Computed values

Nb3C2I [P-3m1], neutral B interstitial, 24-atom cell / DFT (LDA) / DOS within ~0.4 eV of EF: 0.418 states/eV per atom
A15 Nb3Pb [Pm-3n], Ga substituting for Pb, 1 in 8 / DFT-PBEsol / DOS within ~0.4 eV of EF: 1.143 states/eV per atom
FeLiP [P4/nmm] / DFT-r2SCAN / DOS within ~0.4 eV of EF: 0.541 states/eV per atom
cubic antiperovskite AuCa3N / AM05 / DOS within ~0.4 eV of EF: 0.507 states/eV per atom